formula  space group  system  functional  remark  density of electronic states g(E) within roughly 0.2 eV on either side of the Fermi level [states/eV per atom]  spin polarization around the Fermi energy [%]  maximum atom-resolved spin moment [Bohr magnetons]
IrCo2 (11-20) surface  P-6m2  5.2 Å thick film  r2SCAN  not the ground state  0.894  -53.64  2.215